Calculated properties

## Cs6Ta5NbBrF35 (space group P1)
r2SCAN+rVV10 results
shear modulus μ: 7 GPa
modulus of elasticity: 17 GPa

## MnNb3O6 (space group P6322, hexagonal)
r²SCAN results
shear modulus μ: 67 GPa
modulus of elasticity: 171 GPa